DFT results

* hexagonal Nb3Te4 [P63/m, no. 176], niobium-site molybdenum (Mo_Nb), 1 of 12 replaced: r²SCAN substitution energy 0.85 eV
* TiV5Pt2 [P-4m2]: GGA-PBEsol energy of formation -0.50 eV/atom
* triclinic In3Si3PTe8 [P1, no. 1], intermediate pair: rVV10 calculated gap between filled and empty levels 0.000 eV
* trigonal Zr2TiCN2 [P3m1, no. 156], zirconium-site tantalum (Ta_Zr) (next to 3 C and 3 N), 1 of 8 replaced: vdW-DF-cx density of states within about 0.4 eV of the Fermi level 0.337 states/eV per atom
* tetragonal Pt2AgZn2 [P4/mbm, no. 127]: r2SCAN+SOC volume 15.5 Å³/atom
* Rb2HOBr [P21/m], (010) surface, 11.0 Å film: r2SCAN+rVV10 ionization energy 4.62 eV
* tetragonal VW3Pd2 [P4mm, no. 99]: r²SCAN density of states within about 0.4 eV of the Fermi level 0.821 states/eV per atom, shear modulus (Hill average) 42.33 GPa, Young's modulus (Hill average) 120.3 GPa, energy of mixing from V2Pd and W2Pd in the P4/nmm structure 22.21 meV/atom, Poisson's ratio (Hill average) 0.422, longitudinal speed of sound in a polycrystal 4.569 km/s
* tetragonal disilicon carbide [I-4m2, no. 119], (100) facet, 4.9 Å thick film: MS0 (remark: doubtful: it includes the strain energy of another functional's geometry) surface energy 1.99 J/m2
* tetragonal CsIF [I4/mmm, no. 139]: PBEsol+D3 energy of formation -2.18 eV/atom
* monoclinic germanium(IV) sulfide [Pc, no. 7], germanium-site boron (B_Ge) (site 5 of 6), 1 of 12 replaced: r²SCAN calculated widest gap near the Fermi level 2.312 eV, calculated gap between filled and empty levels 0.156 eV; vs expt.: undoped GeS2 (amorphous): optical gap = 3.07 eV (298 K, Tauc gap)
* MgAgCl3 [P21/m], (110) surface, 13.1 Å film: r²SCAN ionization energy 6.91 eV
* C54 RuAl2, ruthenium-site titanium (Ti_Ru), 1 of 8 replaced: DFT-LDA (remark: doubtful) net spin moment of the cell 0.392 μB, largest spin moment on one atom 0.180 μB
* cubic Ti2MoCu [Fm-3m, no. 225], neutral titanium vacancy (V_Ti), 32 atoms per supercell: GGA-PBEsol density of states within about 0.4 eV of the Fermi level 0.789 states/eV per atom
* TiMo2 [I4/mmm]: GGA-PBEsol elastic constant C13 127.4 GPa, elastic constant C33 348.2 GPa, elastic constant C44 74.34 GPa, Poisson's ratio (Hill average) 0.304, longitudinal speed of sound in a polycrystal 6.237 km/s, transverse speed of sound in a polycrystal 3.308 km/s
* monoclinic Y3Au4Ga2 [C2/m, no. 12], (110) facet, 8.2 Å thick film: GGA-PBEsol work function 3.57 eV
* rhombohedral Al8C3N4 [R-3m, no. 166]: EV93 density of states within about 0.4 eV of the Fermi level 0.091 states/eV per atom
* orthorhombic Cs3H2F [Immm, no. 71], (001) facet, 19.6 Å thick film: r²SCAN surface energy 0.23 J/m2
* RuCo2PtAl4 [R-3m], (11-20) surface, 10.3 Å film: HSE (remark: doubtful: it includes the strain energy of another functional's geometry) surface energy 2.15 J/m2
* tetragonal Cu2HgSiS4 [I-42m, no. 121]: GGA-PBEsol elastic constant C13 71.31 GPa, elastic constant C33 105.4 GPa, elastic constant C44 39.68 GPa, Poisson's ratio (Hill average) 0.340, longitudinal speed of sound in a polycrystal 4.845 km/s, transverse speed of sound in a polycrystal 2.384 km/s
* monoclinic Sn2PtS2Se4 [Cm, no. 8]: HSE06+D3(BJ) calculated band gap 1.30 eV
* δ-Al3Ni2 [P-3m1, no. 164], nickel-site gallium (Ga_Ni), 1 of 12 replaced: HSE density of states within about 0.4 eV of the Fermi level 0.189 states/eV per atom
* orthorhombic VPd11 [Cmmm, no. 65], (010) facet, 11.6 Å thick film: GGA-PBEsol density of states within about 0.2 eV of the Fermi level 1.331 states/eV per atom
* VNb2TaO8 [P2/m], Fe substituting for Nb, 1 in 4: GGA-PBEsol substitution energy 2.69 eV
* hexagonal LuPtSn [P-62m, no. 189]: HISS calculated band gap 0.00 eV